amorphous GaZnO_x (Ga/Zn = 1/5), Zn atom (neighbours O at 1.92, 1.96, 1.99 and 2.10 Å; nearest metal Zn at 2.77 Å; 4.54 Å from the defect) at an O vacancy with one H 3.4 Å away (charge 0; as H on metal; the missing O was bonded to 1 Ga and 3 Zn; the metals nearest to the vacant site are Ga at 1.6 Å, Zn at 1.9 Å, Zn at 2.4 Å, Zn at 2.5 Å and Zn at 3.3 Å)
functional: r²SCAN
remark: a learned potential made the glass; the structure isn't a minimum in HSE06; this form is never the stable one in HSE06
net s spin on the atom (in its PAW sphere): 0.002 electrons
net p spin on the atom (in its PAW sphere): 0.003 electrons
net d spin on the atom (in its PAW sphere): 0.003 electrons

In monomer on bare TiC(100)
functional: r2SCAN+rVV10
remark: this method missed its lab check on barriers
hopping diffusion barrier in the easiest direction: 0.182 eV

copper (Cu) (Fm-3m), K diffusion via vacancies, occupying the Cu lattice site, associated with a missing Cu atom
functional: RPBE on r2SCAN geometries
remark: not checked against measurements
migration barrier (in all three dimensions): 1.06 eV
top of the highest hop in which the guest moves (above the lowest guest-vacancy pair): 1.06 eV
solute-vacancy binding energy (positive if they attract): 1.02 eV

Ga3AlP4 (P-43m), Cu on Al's site, an ordered alloy
functional: HSE06
remark: this method missed its lab check on levels
emission width at 300 K (electron capture at charge -1): 0.25 eV